DFT results

(101) face of alpha-cristobalite SiO2 carrying 4.9 hydroxyls per square nanometre as single silanols, N atom (in a molecule with no bond to the surface; bonded to 2 H and C; accepting an H bond from O, donating an H bond to O) of intact adsorbed (3-aminopropyl)triethoxysilane, surface concentration Γ = 0.61 nm⁻² / r2SCAN ΔSCF on r2SCAN+rVV10 geometries (remark: not checked against measurements) / core-level N 1s binding-energy shift (relative to N bonded to 2 H and C in gaseous APTES): 0.45 eV / initial-state part of the N 1s shift (relative to N bonded to 2 H and C in gaseous APTES): 1.33 eV / final-state (screening) part of the N 1s shift (relative to N bonded to 2 H and C in gaseous APTES): -0.88 eV